Simulation summary

When PaTl3 (Pm-3m, cubic) is calculated with DFT-r2SCAN, the largest atomic magnetic moment is 1.46 Bohr magnetons, the saturation magnetisation μ_0M_s is 0.00 T, the absolute value of the spin polarization at EF is 0.0 % and the E(lowest non-FM order) − E(FM) is -63 meV per magnetic atom. When Cl4O3W2 (Pnnm, orthorhombic) is calculated with r2SCAN+rVV10, the cell volume per atom is 20.0 Å³ per atom. We ran PBEsol against the same mixture on rhombohedral Ba2BiO6Ta (compare: mixture) and found that its formation energy with respect to competing phases (PBEsol) is -1 meV atom⁻¹. When Al2CrBO6 (P1) is calculated with r2SCAN+U, the cell volume per atom is 8.5 Å³ per atom. When Ge3Mn7 (I4/mmm, tetragonal) is calculated with DFT-r2SCAN, the D_calc is 7.15 g cm⁻³, the signed distance to the hull of all other phases (positive above) is 12 meV atom⁻¹, the cohesive energy Ec is 3.59 eV per atom and the N(EF) is 0.49 per eV per atom. We ran DFT-r2SCAN on Ni2S4Ti (C2/m, monoclinic) and found that its cell volume per atom is 16.1 Å³ per atom. When Mn2NNi2 (P4/mmm, tetragonal) is calculated with DFT-r2SCAN, the largest atomic magnetic moment is 3.06 Bohr magnetons, the saturation magnetisation μ_0M_s is 0.00 T, the absolute value of the spin polarization at EF is 0.0 % and the E(lowest non-FM order) − E(FM) is -9 meV per magnetic atom. When Co3InSc2 (P63/mmc, hexagonal) is calculated with DFT-r2SCAN, the D_calc is 6.63 g cm⁻³, the signed distance to the hull of all other phases (positive above) is 68 meV atom⁻¹, the cohesive energy Ec is 4.36 eV per atom and the N(EF) is 0.50 per eV per atom.